Simulation summary

* In$_{4}$Ga$_{2}$PAs$_{5}$ in C2, Sn$_\text{In}$ (next to 3 As and 1 P), on 1 of 12 sublattice sites: r2SCAN+rVV10 (remark: doubtful) substitution energy 1.01 eV
* InGa$_{3}$TeSe$_{2}$S in Pm: r2SCAN+D3(BJ) bulk modulus 29 GPa